Simulation summary

PBEsol ΔSCF on r2SCAN+rVV10 geometries run on pristine RuAl(110), surface Ru atom (bonded to H, 6 Al and 4 Ru; level with the adsorbate-free surface's top heavy atom; one of 2 alike) beside reacted SiH3(NMe2) (split into C2H7NSi (on Al and Ru) and 2 × H (on Ru)), θ = 1.00 nm⁻² (remark: its lab check passed, but had no case like this; other products may be lower) finished: ΔBE(Ru 3d5/2) vs. the substrate peak = -0.03 eV